compound  symmetry  system  theory  remark  result
TaW7  P4/mmm  dilute Sn solute  DFT (r2SCAN)  it replaces W; with a chemical potential of 0.0 eV for the replaced atom  solution enthalpy referenced to the pure solute element 1.63 eV
Pt3PdY4  Pm  (001)-oriented surface, top layer Pt, then Y  DFT (r2SCAN)  -  WF 3.9 eV